Task: estimate the r²SCAN+rVV10 result for a C atom (in C6H20HfN3O3Zr; bonded to 3 H and N; one of 6 alike) of the adsorbed product of the step Zr-O-H* + Hf(NMe2)4 → Zr-O-Hf(NMe2)3* + HNMe2 (earlier: ZrCl4 binds at O-H and loses Cl as HCl, then H2O replaces the grafted group's Cl with OH, releasing HCl (three times)) on low-cristobalite SiO2 (101) facet terminated by single silanols at 4.9/nm² (coverage 0.61 per nm²) (remark: the product may have lower forms).
Answer: minimum C–H bond length 1.09 Å, longest C–H bond length 1.10 Å, C–N bond length 1.46 Å and z − z(top heavy atom of the adsorbate-free surface) 2.5 Å

Q: What does harmonic transition-state theory on rev-vdW-DF2 give for CH2CHC(C)O* → CHCHC(C)O* + H* on Mo(321) (remark: this method missed its lab check on barriers)?
A: The log10(k1/s⁻¹), forward step, T = 200 °C is 10.9, the log10(k1/s⁻¹), forward step, T = 300 °C is 11.3, the log10(k1/s⁻¹), forward step, T = 400 °C is 11.5 and the log₁₀(k_−1/s⁻¹), reverse step, per site with θ = 1 for each reacting adsorbate, T = 300 °C is 4.9.

Q: What does rev-vdW-DF2 give for VOCl3 adsorbed on bare Cu(111) (coverage 1.14 per nm², intact)?
A: The shortest interfacial V-Cu bond, adsorbate V to substrate Cu is 2.62 Å.

Task: estimate the RPBE//rev-vdW-DF2 result for the surface reaction SiCl3OC(CH3)(CHC(CH3)(O))(ads) → acac(ads) + SiCl3(ads) on PtSi(011) with Si termination (lattice parameters b < a < c) (acac: acetylacetonate) (remark: only an estimate, as no saddle converged).
Answer: Ea,app (from the gas-phase reactant) 0.35 eV

Task: estimate the PBE0-D3(BJ)/SMD//B3LYP-D4 with no outer waters result for the aqueous conversion of [VOF2(H2O)3] (distorted octahedral, doublet) to [VOF2(H2O)2] (trigonal bipyramidal, doublet) (balanced by liquid water) (remark: not checked against measurements).
Answer: standard Gibbs free energy change at 25 °C -13.7 kJ/mol

Q: What does scalar-relativistic r²SCAN give for the Nb + Tc system (two neutral atoms in free space) (lowest electronic state found, spin-unrestricted)?
A: The ⟨S²⟩ at 1.3 Å is 0.40, the ⟨S²⟩ at 1.4 Å is 0.40, the ⟨S²⟩ at 1.5 Å is 0.34, the ⟨S²⟩ at 1.6 Å is 0.24, the ⟨S²⟩ at 1.8 Å is 0.20 and the ⟨S²⟩ at 2 Å is 1.49.

Task: estimate the HSE result for CaRh2Si2 in I4/mmm (r2SCAN structure).
Answer: ρ₀λ product along a (constant mean free path approximation) 19.8 ×10⁻¹⁶ Ω m², resistivity–mean free path product for transport along c, constant-λ approximation 12.9 ×10⁻¹⁶ Ω m² and constant-mean-free-path ρλ (harmonic mean over the three principal axes) 16.8 ×10⁻¹⁶ Ω m²

Task: estimate the ωB97M-V//r²SCAN+rVV10 result for the reaction O-H* + HfCl4 → O-HfCl3* + HCl on (0001) surface of β-Si3N4 with 6.0 OH and 6.0 NH groups per square nanometre (1.50 nm² cell) (remark: r2SCAN+rVV10 missed its lab check on barriers; a lower path may exist; the slab has a lower form).
Answer: TS energy relative to separated reactants -0.01 eV

Task: estimate the PBEsol on rescaled r²SCAN geometries result for a free-standing 0.7 nm thick (10-10) film of Ru in P63/mmc (6 atomic layers, both faces Ru-terminated and cut 0.78 Å above the next layer, with 8.7 H atoms/nm² adsorbed in an ordered layer on the top face, 300 K, current along [1-210]) (remark: not checked against measurements; functionals differ widely on its moments).
Answer: Sharvin conductance per unit width 14.1 G₀/nm, ballistic electrical conductance divided by cross-section area 1.57 ×10¹⁵ S/m², ballistic conductance per unit area relative to bulk 1.07, σ/σ_bulk in the constant relaxation time approximation with τ = τ_bulk 0.713 and ballistic conductance ratio G/G_clean (same crystallographic direction) 0.833

Q: What does DD-PBE0 give for amorphous indium gallium oxide (3:1 In:Ga) with one O replaced by N (at an O site originally bonded to Ga at 1.85 Å, In at 2.17 Å, In at 2.31 Å, In at 2.32 Å) (remark: a learned potential made the glass; not checked against measurements, and a related check on crystals missed; a single hole may be bound too weakly; one site in one model; includes a lasting rearrangement of the glass)?
A: The donor level (+/0) below Ec is 0.84 eV, the acceptor level (0/−) below Ec is 1.05 eV, the donor level (+/0) above Ev is 2.15 eV and the acceptor level (0/−) above Ev is 1.94 eV.

Task: estimate the DD-RSH-CAM result for a substitutional Ti impurity at the Hf site (Ti_{Hf}) in ferroelectric orthorhombic HfO2 (remark: less sure for a partly filled d or f shell; the carriers may be the host's own; a charge may not be stable; this method missed its lab check).
Answer: transition level (2+/0) above Ev 1.65 eV and transition level (2+/0) below Ec 5.46 eV

Q: What does r²SCAN give for a H interstitial defect (H_{i}) in cubic diamond (C)?
A: The QTAIM charge of the H atom with the defect in the +1 charge state is 0.02 e, the QTAIM charge of the H atom with the defect in the 0 charge state is 0.10 e and the QTAIM charge of the H atom with the defect in the -1 charge state is 0.24 e.

Q: What does RPBE on r²SCAN geometries give for Ta substituting for Ir at an intrinsic stacking fault (ISF) on (111) in Ir in Fm-3m (remark: not checked against measurements)?
A: The E_seg at the site nearest the fault plane, negative for binding is -0.290 eV.

Q: What does HSE06 on r²SCAN geometries give for an In atom (bonded to 5 O at 2.06 to 2.27 Å) in low-density a-InGaZnO4 (ρ = 5.24 g/cm³) (defect-free, quenched sample 8) (remark: such values missed their lab check, which had only other elements; a learned potential made the glass)?
A: The C_Q(¹¹⁵In) is -197 MHz.

Task: estimate the r²SCAN with semicore states result for an In atom (bonded to 4 O at 2.02 to 2.12 Å) in amorphous In-Ga-Zn oxide (In:Ga:Zn = 2:2:1) (defect-free, quenched sample 3) (remark: such values missed their lab check, which had only other elements; a learned potential made the glass).
Answer: C_Q(¹¹⁵In) 373 MHz

Task: estimate the PBE0-D3(BJ)//ωB97X-D3(BJ) result for the gas-phase dissociative ionization e⁻ + Ag(CNMe) → Ag⁺ + CNMe + 2 e⁻ (CNMe: methyl isocyanide) (remark: not checked against measurements).
Answer: reaction threshold energy from thermochemistry at 0 K 7.95 eV